Simulation summary

V3PN (space group Cmcm)
functional: RPBE
remark: not checked against measurements
specific Sharvin conductance, (001) plane: 0.773 ×10¹⁵ S/m²
specific Sharvin conductance, (100) plane: 0.769 ×10¹⁵ S/m²
specific Sharvin conductance, (010) plane: 0.517 ×10¹⁵ S/m²
specific Sharvin conductance, (110) plane: 0.748 ×10¹⁵ S/m²
specific Sharvin conductance, (101) plane: 0.792 ×10¹⁵ S/m²
specific Sharvin conductance, (011) plane: 0.703 ×10¹⁵ S/m²